crystal, case, functional, remark, activation energy of the vacancy hop relative to Ru's own (barrier difference less binding) [eV]
Ru-site Cu in amorphous Ru₈₀P₂₀, mean over sites, PBEsol on r2SCAN geometries, the same calculation in r2SCAN missed its lab check; a learned potential made the glass; sites were chosen for an easy hop of the host's atom, -0.60
Ru-site Si in amorphous Ru₇₀Ta₃₀, mean over sites, RPBE on r2SCAN geometries, the same calculation in r2SCAN missed its lab check; a learned potential made the glass; sites were chosen for an easy hop of the host's atom, -0.20
Mg on Ru's site in amorphous Ru50Ta50, mean over sites, RPBE on r2SCAN geometries, the same calculation in r2SCAN missed its lab check; a learned potential made the glass; only 1 site gave a value; sites were chosen for an easy hop of the host's atom, -0.62
Ru-site Ir in amorphous Ru₇₂B₂₈, mean over sites, RPBE on r2SCAN geometries, the same calculation in r2SCAN missed its lab check; a learned potential made the glass; sites were chosen for an easy hop of the host's atom, -0.07